At the r2SCAN meta-GGA level, ordered Cd$_{0.5}$Hg$_{0.5}$Se in P4/mmm, no. 123 (at a pressure of 1.5 GPa) shows a volume of 23.0 Å³ per atom. At the GGA-PBEsol level, In$_{6}$Te$_{2}$S in C2/m, no. 12 shows a volume of 28.2 Å³ per atom.